Computed values

As4BeMgSi2 (I-4), gallium-for-silicon substitution (site 2 of 2), 1/10 substitution by DFT-HSE06 (remark: doubtful: it includes the strain energy of another functional's geometry) → substitution energy E_sub 0.38 eV
Heusler Co2GaMn (Fm-3m), bismuth-for-cobalt substitution, 1/16 substitution by BLYP (remark: doubtful: it includes the strain energy of another functional's geometry) → substitution energy E_sub 3.60 eV
intermetallic Mg2Cu3Zn (P6_3/mmc), aluminum-for-zinc substitution, 1/6 substitution by PET-OMat-S (machine-learned potential) → substitution energy E_sub -0.26 eV
Ba2NiOsO6 (Fm-3m), Rb substituting for Ba, 1 in 8 by vdW-DF-cx (remark: doubtful: it includes the strain energy of another functional's geometry) → substitution energy E_sub 3.38 eV
Mg3NbIr4 (P4/mmm), Sn substituting for Mg (site 3 of 3), 1 in 12 by DFT-r2SCAN → substitution energy E_sub 0.07 eV
La3AlO (Pm-3m), N substituting for O, 1 in 8 by SevenNet-l3i5 (machine-learned potential) → substitution energy E_sub 2.79 eV
PRu2SiSr (I4mm), manganese-for-ruthenium substitution, 1/10 substitution by DFT-PBEsol → substitution energy E_sub 0.87 eV
orthorhombic barium disilicide, gold-for-silicon substitution (site 1 of 3), 1/32 substitution by DFT-PBEsol → substitution energy E_sub 0.80 eV
ZnTe (P6422), Ni substituting for Zn, 1 in 12 by SevenNet-0+D3(BJ) (machine-learned potential) → substitution energy E_sub 0.59 eV
TiAl3-type Pd3In (I4/mmm), Ir substituting for In, 1 in 8 by DFT-r2SCAN → substitution energy E_sub 2.89 eV
LiFeSn2O6 (lithium iron tin oxide) (C2/c), ruthenium-for-iron substitution, 1/4 substitution by DFT-HSE06 (remark: not the ground state; doubtful: it includes the strain energy of another functional's geometry) → substitution energy E_sub 2.67 eV
Co2HfSi2 (cobalt hafnium silicide) (I4/mmm), iridium-for-hafnium substitution, 1/5 substitution by r2SCAN+SOC → substitution energy E_sub 3.50 eV